- NaAg$_{2}$Te$_{2}$ in P$\bar{3}$m1: r²SCAN bulk modulus 31 GPa